First-principles data

* SiC (F-43m), Sn on Si's site at the antiphase boundary on (110), after sliding sideways from the ideal structure, charge 0: r2SCAN (remark: not checked against measurements; the reference site may not be converged) segregation energy (on the site nearest the fault plane, negative if bound) -0.024 eV, segregation energy (on the lowest site near the fault, negative if bound) -0.213 eV
* one tungsten atom incorporated on the silicon sublattice of ScSi at 2.1 Å below the scandium-terminated (010) face, axes c < a < b, W relaxes off the site: RPBE on rescaled rev-vdW-DF2 geometries (remark: the same calculation in rev-vdW-DF2 missed its lab check on pure metals; a host atom moved far off its site; reference state: run without spin, though it may be magnetic) segregation energy (from the like site 5.4 Å deep, negative if this site is favored) -0.53 eV
* Cu (Fm-3m), La on Cu's site at the coherent twin boundary on (111): PBEsol on r2SCAN geometries (remark: not checked against measurements) segregation energy (on the site nearest the fault plane, negative if bound) -0.050 eV, segregation energy (on the lowest site near the fault, negative if bound) -0.059 eV
* Si (silicon) (Fd-3m, No. 227), Al_Si at the ESF on the (111) plane, q = 0, including its carrier, as in heavily doped material: HSE06 on r2SCAN geometries (VASP) (remark: not checked against measurements; the cell has little or no gap) segregation energy (on the site nearest the fault plane, negative if bound) -0.088 eV, segregation energy (on the lowest site near the fault, negative if bound) -0.093 eV
* Ag (silver) (Fm-3m, No. 225), Ir replacing Ag at the peak of the γ-surface path for a 1/6[11-2] displacement on (111): RPBE on r2SCAN geometries (remark: not checked against measurements) segregation energy (on the site nearest the fault plane, negative if bound) 0.069 eV, segregation energy (on the lowest site near the fault, negative if bound) -0.001 eV
* Al3Sc (Pm-3m), Cu on Al's site at the superlattice intrinsic stacking fault on (111), with a shift of 1/3[-1-12]: RPBE on r2SCAN geometries (remark: not checked against measurements) segregation energy (on the site nearest the fault plane, negative if bound) -0.122 eV
* Ru (P63/mmc), Cr on Ru's site at the coherent twin boundary on (10-12): r2SCAN (remark: not checked against measurements; the guest's magnetic state differs between sites) segregation energy (on the tighter site in the fault plane, negative if bound) -0.412 eV
* Al (aluminum) (Fm-3m, No. 225), Te_Al at the (111) intrinsic stacking fault: RPBE on rescaled r2SCAN geometries (VASP) (remark: not checked against measurements) segregation energy (on the site nearest the fault plane, negative if bound) -0.162 eV